Calculated properties

When an N atom (bonded to H, N and C) of intact adsorbed benzotriazole on fluorinated monoclinic HfO2(-111) with a surface F density of 18.3 × 10¹⁴ cm⁻² (coverage 0.76 per nm²) is calculated with PBEsol ΔSCF on r2SCAN+rVV10 geometries (remark: its lab check passed, but had no case like this; the surface is metastable, as it has a lower form; a bond of the surface opens), the N 1s core-level binding energy (CLBE, from the surface's pre-adsorption vacuum level, aligned to one measured peak) is 408.43 eV. When H at an interstitial site in amorphous In-Ti oxide (In:Ti = 5:1 at. ratio) (155-atom sample no. 6) is calculated with DD-PBE0 + transition-state theory with r2SCAN prefactors (remark: a learned potential made the glass; the activation energy is too high, to judge by measurements on In-Ga-Zn oxides), the base-10 logarithm of the defect diffusivity in cm²/s at 100 °C in the +1 charge state is -18.8, the base-10 logarithm of the defect diffusivity in cm²/s at 200 °C in the +1 charge state is -15.0, the base-10 logarithm of the defect diffusivity in cm²/s at 300 °C in the +1 charge state is -12.5 and the base-10 logarithm of the defect diffusivity in cm²/s at 400 °C in the +1 charge state is -10.8. When the band of the O-H stretch of hydrogen-bonded OH bonded to Si (one mode per cell) at the reacting site before the step Hf-O-H* + SiMe3(NMe2) → Hf-O-SiMe3* + HNMe2 (earlier: HfCl4 binds at O-H and loses Cl as HCl, then H2O replaces the grafted group's Cl with OH, releasing HCl (three times)) on hydroxylated α-cristobalite SiO2(101) (single silanols, 4.9 OH/nm²) (1.6 nm² cell) is calculated with r2SCAN+rVV10 (remark: not checked against measurements), the infrared intensity I⊥ (per cell, field perpendicular to the surface plane) is 190 km/mol. We ran r2SCAN on Si (Fd-3m) with Mg on 0.781% of the Si sites (3.9×10²⁰ cm⁻³) (periodic array of neutral dopants, at the undoped r2SCAN lattice, site symmetry -43m) (remark: not checked against measurements) and found that its mean nearest-neighbour distance of magnesium is 2.551 Å, its Mg off-center displacement is 0.00 Å, its magnetic moment per dopant atom is 1.8 Bohr magnetons and its mean nearest-neighbour distance at the substitution site in the pristine host is 2.357 Å. We ran transition-state theory with Eckart tunneling on PW6B95-D3(BJ)//ωB97X-D3(BJ) on the gas-phase protolysis Mo(CH2CHCH2)Cp(CO)2 + H2O2 → Mo(OOH)Cp(CO)2 + CH3CHCH2 (remark: the same calculation in ωB97M-V missed its lab check on rates; part of the path wasn't followed, so the barrier may be higher) and found that its log10(k∞/cm³ molecule⁻¹ s⁻¹) at 100 °C is -27.3, its log10(k∞/cm³ molecule⁻¹ s⁻¹) at 200 °C is -24.6, its log10(k∞/cm³ molecule⁻¹ s⁻¹) at 300 °C is -22.8 and its log10(k∞/cm³ molecule⁻¹ s⁻¹) at 400 °C is -21.4. When an orthorhombic (Pca2_1) HfO2(111) ferroelectric capacitor with Ru(0001) electrodes at zero bias (6 cation planes thick, hcp Ru strained to fit the film, abrupt single-domain model, polarization counted from cubic fluorite, polarized from bottom to top, with one O vacancy just above cation plane 4 from the bottom (by its place in the cubic fluorite), on a site that is threefold in the bulk, one per 45 Å², neutral cell) is calculated with r2SCAN+rVV10 (remark: not checked against measurements; the defect may be spread over several sites), the relaxed vacancy–O nearest-neighbor distance is 1.72 Å and the relaxed vacancy–Hf nearest-neighbor distance is 2.07 Å. When ZnEt2 adsorbed on hydroxylated monoclinic ZrO2(-111), with 2.3 terminal OH, 2.3 bridging OH and 2.3 H2O per nm² (coverage 0.75 per nm², intact) is calculated with HSE06-D3//r2SCAN+rVV10 (remark: not checked against measurements), the E_slab+ads − E_slab − E_ads,free is -1.08 eV. We ran r2SCAN on an O atom (bonded to 1 In and 2 Ga; 2.52 Å from the defect) at an O vacancy holding one H (charge +1; as H on metal; the missing O was bonded to 1 In and 2 Ga; nearest metals Ga at 1.6 Å, In at 2.2 Å, Ga at 2.8 Å, In at 3.4 Å and Ga at 3.6 Å) in amorphous In-Ga oxide (In:Ga = 1:1) (remark: not checked against measurements; a learned potential made the glass; includes a lasting rearrangement of the glass; without the cell's charged background, about 0.2 eV higher per unit of positive charge; with the core hole its sign may differ) and found that its initial-state O 1s core-level shift (CLS) from the mean O binding energy in the defect-free film is 0.13 eV and its O 1s BE shift (initial state only, same atom, defective minus pristine) is 0.50 eV. We ran r2SCAN on an added Rh atom in a-Ta2O5 (charge +2, mean over cells) (remark: a learned potential made the glass) and found that its Bader net charge qB of Rh at the top of the migration barrier is 1.02 e, its M_tot (migration transition state) is 1 Bohr magnetons, its NN distance of Rh (migration transition state, TS) is 2.00 Å and its network deformation energy of the glass in the activated state of the diffusion hop is 2.38 eV. We ran PBEsol (partly with r2SCAN force constants) + T-matrix on La(In) in bixbyite In2O3 in Ia-3, cubic (C2-symmetric In site, charge +2) (remark: not checked against measurements; the defect's scattering is probably a little low; a charged defect's resonance can depend on the cell's size; rough, as an atom is too loosely held to be harmonic) and found that its lowest phonon scattering resonance frequency (sharp or broad) from phase-shift analysis is 1.4 THz. When an O atom (neighbours Ga at 1.80 Å (which has 3 O), Zn at 2.06 Å (4 O), Zn at 2.11 Å (4 O), Zn at 2.16 Å (4 O); 2.41 Å from the defect) at an O vacancy (charge +2; the missing O was bonded to 2 Ga and 1 Zn; nearest metals Ga at 1.9 Å, Zn at 2.2 Å, Zn at 3.3 Å, Zn at 3.5 Å and Zn at 3.5 Å) in amorphous GaZnO_x (Ga/Zn = 1/5) (1 eV broadening, energy scale calibrated to ZnO's measured peak) is calculated with r2SCAN with half a core hole (remark: such values missed their lab check; a learned potential made the glass; includes a lasting rearrangement of the glass), the leading-edge position of the O K-edge XAS at σ_abs = 0.25 Mb is 531.27 eV, the O K-edge absorption centroid position in the 528–548 eV window is 538.68 eV, the position of the 1st of 5 absorption peaks at the O K edge is 532.9 eV, the position of the 2nd of 5 oxygen K-edge absorption peaks is 536.3 eV, the oxygen K-edge NEXAFS peak position (3rd peak out of 5) is 538.3 eV and the position of the 4th of 5 absorption peaks at the O K edge is 540.9 eV. We ran rev-vdW-DF2 on SiH4 adsorbed on Ru/Si-terminated CsCl-type RuSi(110) precovered with 13.4 O per nm² (0.97 nm² cell) (remark: the surface itself rearranges; the layer rearranges into a lower form than its reference; it may split as it lands; may include a further rebuilding of the surface) and found that its d(Si–H) in the adsorbate is 1.49 Å. We ran rev-vdW-DF2 on Al(N(CH3)2)2(CH3) on an Al-terminated Al3Ti(110) slab (remark: this method missed its lab check on binding energies) and found that its harmonic free energy of adsorption at 10 Pa and 400 °C is -0.34 eV. When a short-circuited IrAl(110)/wurtzite ZnO(0001)/IrAl(110) capacitor (8 cation planes thick, CsCl-type IrAl strained to fit the film, abrupt single-domain model, planes counted from the interface that the polarization points away from) is calculated with r2SCAN+rVV10 (remark: not checked against measurements; the electrode is strained by up to 6.5%; an electrode reconstructed), the avg. cation Bader charge, cation plane no. 1 is 1.24 e, the avg. cation Bader charge, cation plane no. 2 is 1.26 e, the avg. cation Bader charge, cation plane no. 3 is 1.27 e, the avg. cation Bader charge, cation plane no. 4 is 1.27 e, the avg. cation Bader charge, cation plane no. 5 is 1.27 e and the avg. cation Bader charge, cation plane no. 6 is 1.27 e. When the reaction CCCHO* + O* → CCCO* + OH* on Rh(100) is calculated with rev-vdW-DF2, the r(C···H) of the scissile bond in the transition structure is 1.39 Å, the r(H···O) of the newly forming bond in the transition structure is 1.19 Å, the imaginary frequency of the transition state (magnitude, rigid slab) is 1287 1/cm, the net charge on the adsorbate at the saddle point (Bader partitioning) is -1.04 e and the zero-point energy contribution to the forward activation barrier is -0.15 eV. When NbF5 on NbSi2(10-12) with Si termination and an F precoverage of 13.7 per nm² (1.53 nm² cell) is calculated with RPBE//rev-vdW-DF2 (remark: the same calculation in rev-vdW-DF2 missed its lab check on clean surfaces; the surface itself rearranges; an adsorbed state may be short-lived; it may split as it lands; a ligand has nearly left the adsorbed molecule; may include a further rebuilding of the surface; it binds differently on the clean surface), the ΔΔE_ads vs. clean surface (positive = weaker binding) is -0.48 eV.